Simulation summary

Fm$\bar{3}$m LiF (100) on top of Fm$\bar{3}$m Ar (100), fit 2 / r²SCAN+rVV10 with HSE06 band edges / valence band offset E$_{v}$(LiF) − E$_{v}$(Ar) 1.58 eV / conduction band offset E$_{c}$(LiF) − E$_{c}$(Ar) 3.02 eV
P6$_{3}$/mmc K$_{3}$Sb (0001) on top of R$\bar{3}$m RbTmO$_{2}$ (0001) / r²SCAN+rVV10 with HSE06 band edges (remark: 4f levels left out) / valence band offset E$_{v}$(K$_{3}$Sb) − E$_{v}$(RbTmO$_{2}$) 2.74 eV / conduction band offset E$_{c}$(K$_{3}$Sb) − E$_{c}$(RbTmO$_{2}$) -1.51 eV
Fm$\bar{3}$m KCl (110) on top of R3c Ag$_{3}$AsS$_{3}$ (11$\bar{2}$0) / r²SCAN+rVV10 with HSE06 band edges / valence band offset E$_{v}$(KCl) − E$_{v}$(Ag$_{3}$AsS$_{3}$) -2.90 eV / conduction band offset E$_{c}$(KCl) − E$_{c}$(Ag$_{3}$AsS$_{3}$) 1.92 eV
I4/mmm Na$_{3}$PaF$_{8}$ (110) on top of I$\bar{4}$2d CuGaSe$_{2}$ (110) / r²SCAN+rVV10 with HSE06 band edges / valence band offset E$_{v}$(Na$_{3}$PaF$_{8}$) − E$_{v}$(CuGaSe$_{2}$) -5.23 eV / conduction band offset E$_{c}$(Na$_{3}$PaF$_{8}$) − E$_{c}$(CuGaSe$_{2}$) -0.289 eV
I4$_{1}$/amd TiO$_{2}$ (112) on top of P4$_{1}$2$_{1}$2 MgAs$_{4}$ (100) / r²SCAN+rVV10 with HSE06 band edges / valence band offset E$_{v}$(TiO$_{2}$) − E$_{v}$(MgAs$_{4}$) -3.16 eV / conduction band offset E$_{c}$(TiO$_{2}$) − E$_{c}$(MgAs$_{4}$) -0.967 eV
P4$_{2}$/mnm NiF$_{2}$ (101) on top of Pmn2$_{1}$ Te$_{2}$SO$_{7}$ (110), fit 2 / r²SCAN+rVV10 with HSE06 band edges / valence band offset E$_{v}$(NiF$_{2}$) − E$_{v}$(Te$_{2}$SO$_{7}$) -0.0211 eV / conduction band offset E$_{c}$(NiF$_{2}$) − E$_{c}$(Te$_{2}$SO$_{7}$) 1.14 eV
I4/mmm Ba$_{4}$As$_{2}$O (001) on top of R$\bar{3}$m Bi$_{2}$GeTe$_{4}$ (0001) / r²SCAN+rVV10 with HSE06 band edges / valence band offset E$_{v}$(Ba$_{4}$As$_{2}$O) − E$_{v}$(Bi$_{2}$GeTe$_{4}$) 0.411 eV / conduction band offset E$_{c}$(Ba$_{4}$As$_{2}$O) − E$_{c}$(Bi$_{2}$GeTe$_{4}$) 1.20 eV
P2$_{1}$/c La$_{2}$SiO$_{5}$ (010) on top of Pa$\bar{3}$ MgSe$_{2}$ (100) / r²SCAN+rVV10 with HSE06 band edges / valence band offset E$_{v}$(La$_{2}$SiO$_{5}$) − E$_{v}$(MgSe$_{2}$) -1.92 eV / conduction band offset E$_{c}$(La$_{2}$SiO$_{5}$) − E$_{c}$(MgSe$_{2}$) 1.66 eV
Lu2O3 (110) [Ia-3] deposited on Rb2PtCl6 (110) [Fm-3m] / r²SCAN+rVV10 with HSE06 band edges / valence band offset E$_{v}$(Lu$_{2}$O$_{3}$) − E$_{v}$(Rb$_{2}$PtCl$_{6}$) 1.57 eV / conduction band offset E$_{c}$(Lu$_{2}$O$_{3}$) − E$_{c}$(Rb$_{2}$PtCl$_{6}$) 4.27 eV
Ima2 Ca$_{2}$Al$_{2}$O$_{5}$ (110) on top of I4/mmm SrO$_{2}$ (001) / r²SCAN+rVV10 with HSE06 band edges / valence band offset E$_{v}$(Ca$_{2}$Al$_{2}$O$_{5}$) − E$_{v}$(SrO$_{2}$) 0.0529 eV / conduction band offset E$_{c}$(Ca$_{2}$Al$_{2}$O$_{5}$) − E$_{c}$(SrO$_{2}$) 0.637 eV
Pnma MoO$_{3}$ (100) on top of P$\bar{3}$1m BaSb$_{2}$O$_{6}$ (10$\bar{1}$2) / r²SCAN+rVV10 with HSE06 band edges / valence band offset E$_{v}$(MoO$_{3}$) − E$_{v}$(BaSb$_{2}$O$_{6}$) -1.13 eV / conduction band offset E$_{c}$(MoO$_{3}$) − E$_{c}$(BaSb$_{2}$O$_{6}$) -2.79 eV
P4$_{2}$/mnm SnO$_{2}$ (101) on top of P3$_{1}$21 GaPO$_{4}$ (10$\bar{1}$0) / r²SCAN+rVV10 with HSE06 band edges / valence band offset E$_{v}$(SnO$_{2}$) − E$_{v}$(GaPO$_{4}$) 2.78 eV / conduction band offset E$_{c}$(SnO$_{2}$) − E$_{c}$(GaPO$_{4}$) -1.08 eV